## cubic PdBiS [#198], neutral palladium on the sulfur site, vs. pure elements, 24 atoms/cell
HSE06 results
remark: doubtful: it includes the strain energy of another functional's geometry
formation energy: 1.1 eV

## Hf4Zr2C3N3 [Pmm2], neutral Zr vacancy (site 2 of 2), 24-atom cell, from the pure elements
PBEsol results
formation energy: 5.2 eV

## tetragonal Mg$_{2}$NbIn [#123], neutral magnesium on the indium site, vs. pure elements, 32 atoms/cell
HSE06 results
remark: doubtful: it includes the strain energy of another functional's geometry
formation energy: 0.9 eV

## orthorhombic YRhPt [#74], neutral vacant yttrium site, vs. pure elements, 36 atoms/cell
r2SCAN+SOC results
remark: doubtful: it includes the strain energy of another functional's geometry
formation energy: 2.1 eV

## rhombohedral AlGa [#166], neutral hydrogen interstitial defect, in-plane biaxial strain of -1.5%, (0001) orientation (pseudocubic {111}), 32-atom simulation cell, Al-rich growth conditions
r2SCAN results
remark: doubtful
formation energy: 0.9 eV

## triclinic Hf$_{2}$Zr$_{2}$C$_{3}$ [#2], neutral vacant carbon site (next to 4 Hf and 2 Zr), vs. pure elements, 28 atoms/cell
LDA results
remark: doubtful: it includes the strain energy of another functional's geometry
formation energy: 2.1 eV

## W3MoCu2Al10 [P4/mmm], neutral W vacancy (next to 8 Al and 4 Cu), 32-atom cell, from the pure elements
r2SCAN results
formation energy: 2.0 eV

## trigonal IrAg$_{2}$CuAl$_{4}$ [#156], neutral oxygen interstitial defect, vs. pure elements, 32 atoms/cell
r2SCAN results
formation energy: -2.3 eV

## hexagonal Mg$_{2}$ZnBN$_{3}$ [#194], neutral vacant nitrogen site (5-fold site), vs. pure elements, 42 atoms/cell
MACE-MPA-0 (machine-learned potential) results
formation energy: 2.3 eV

## monoclinic In$_{2}$Ga$_{4}$P$_{5}$Sb [#8], neutral vacant gallium site (site 2 of 4), vs. pure elements, 36 atoms/cell
PBEsol results
formation energy: 4.0 eV

## MgSc6HfN8 [C2/m], neutral N vacancy (next to 1 Mg and 5 Sc), 48-atom cell, from the pure elements
PET-OMAD-S (machine-learned potential) results
formation energy: 3.6 eV

## tetragonal Sr$_{2}$MgIr$_{4}$Ge$_{3}$ [#115], neutral hydrogen interstitial defect, vs. pure elements, 30 atoms/cell
r2SCAN+rVV10+SOC results
remark: doubtful: it includes the strain energy of another functional's geometry
formation energy: 0.0 eV

## tetragonal PtNi$_{3}$Al$_{4}$ [#139], neutral aluminum on the platinum site, vs. pure elements, 32 atoms/cell
r2SCAN+SOC results
remark: doubtful: it includes the strain energy of another functional's geometry
formation energy: 2.4 eV

## orthorhombic Mn$_{2}$CoPd$_{2}$Ni$_{3}$ [#25], neutral vacant nickel site (next to 4 Mn, 2 Ni and 6 Pd), vs. pure elements, 32 atoms/cell
SevenNet-l3i5 (machine-learned potential) results
formation energy: 0.6 eV

## tetragonal CsKS [#129], neutral oxygen interstitial defect, vs. pure elements, 24 atoms/cell
r2SCAN+D3(BJ)-ATM results
formation energy: -1.4 eV

## orthorhombic Ca$_{2}$CdAs$_{2}$ [#36], neutral vacant arsenic site (8-fold site), vs. pure elements, 30 atoms/cell
r2SCAN+D3(BJ) results
remark: doubtful: it includes the strain energy of another functional's geometry
formation energy: 3.4 eV

## ScPt7 [Fm-3m], neutral Sc vacancy, 32-atom cell, Pt-rich
r2SCAN+D3(BJ) results
formation energy: -0.1 eV

## monoclinic Sn$_{4}$GeTe$_{5}$ [#12], neutral tin on the tellurium site (site 1 of 3), vs. pure elements, 30 atoms/cell
r2SCAN results
remark: doubtful
formation energy: 1.2 eV

## tetragonal GaAl$_{3}$Sb$_{4}$ [#121], neutral vacant antimony site, vs. pure elements, 32 atoms/cell
HSE06 results
remark: doubtful: it includes the strain energy of another functional's geometry
formation energy: 3.8 eV

## monoclinic YSc$_{5}$InN$_{7}$ [#8], neutral yttrium on the scandium site (site 3 of 5), vs. pure elements, 28 atoms/cell
r2SCAN+D3(BJ)-ATM results
formation energy: 0.7 eV

## AuAlS2 [R-3m], neutral S vacancy, 64-atom cell, from the pure elements
r2SCAN+SOC results
remark: doubtful: it includes the strain energy of another functional's geometry
formation energy: 2.3 eV

## triclinic Ru$_{3}$Ir$_{2}$Cu$_{2}$Al$_{3}$ [#2], neutral vacant iridium site, vs. pure elements, 30 atoms/cell
PBEsol results
formation energy: 1.4 eV

## hexagonal Ti$_{5}$P$_{3}$ [#193], neutral vacant titanium site (5-fold site), 32-atom cell, P-rich growth conditions
r2SCAN results
formation energy: 0.2 eV

## monoclinic Yb$_{2}$Au$_{3}$Sn$_{2}$ [#12], neutral vacant ytterbium site (next to 7 Au, 6 Sn and 1 Yb), vs. pure elements, 42 atoms/cell
SOGGA results
remark: doubtful: it includes the strain energy of another functional's geometry
formation energy: 3.5 eV